WMoO6 in Imma / r2SCAN meta-GGA (remark: doubtful) / hole mass (harmonic mean over directions): 1.597 m_e
KF in Fm-3m / revPBE+D3(BJ) (remark: doubtful) / hole mass (harmonic mean over directions): 2.946 m_e
Sr6N2PSb in P4/mmm / GGA-PBEsol (remark: doubtful: the gap is so narrow that the bands may be inverted) / hole mass (harmonic mean over directions): 0.214 m_e
rutile GeO2, under uniaxial strain of +1% in the [001] direction / GGA-PBEsol / hole mass (harmonic mean over directions): 1.271 m_e / energy relative to the unstrained cell: 1.195 meV/atom / uniaxial stress, positive in tension: 3.997 GPa
Cu2Se in Pn-3m / PBE+U (remark: doubtful) / hole mass (harmonic mean over directions): 2.683 m_e [experiment: Cu2Se (phase not stated): hole mass 0.5 m_e (300 K)]
BiF3 in Pnma / GGA-PBE (remark: doubtful) / hole mass (harmonic mean over directions): 2.523 m_e
TaVMoO8 in Cm, (100)-plane biaxial strain: -4.5%, cell clamped out of plane / GGA-PBEsol / hole mass (harmonic mean over directions): 2.043 m_e / energy relative to the unstrained cell: 70.96 meV/atom / mean in-plane stress, positive in tension: -20.82 GPa
Sr2HfGeO6 in Fm-3m / GGA-PBE (remark: doubtful) / hole mass (harmonic mean over directions): 1.179 m_e